ordered BeGeAs₀.₅P₁.₅ (space group C2) | r2SCANh | ΔEf: -0.32 eV/atom
lead arsenite (space group P2₁/c) | DFT (r2SCAN) | ΔEf: -1.34 eV/atom